Simulation summary

crystal, space group, functional, B_0 [GPa]
In₃GaP₄ (indium gallium phosphide), Amm2, PET-OMat-S (machine-learned potential), 62